At the DFT-PBE level, HfSnN2F2 in No. 115 shows a hole conductivity effective mass (directional harmonic mean) of 1.617 m0.

At the DFT-PBE level, La3YO6 in No. 148 (under biaxial strain of -3% in the (0001) plane) (remark: doubtful) shows a hole conductivity effective mass (directional harmonic mean) of 4.934 m0.

According to DFT-PBE, Mg4ZnO5 in I4/m (remark: doubtful) has a hole conductivity effective mass (directional harmonic mean) of 2.485 m0.

According to DFT-r2SCAN, Ti2Sn3O10 in No. 65 has a hole conductivity effective mass (directional harmonic mean) of 1.638 m0 and an energy relative to the Cmm2 ordering of -3.813 meV per atom.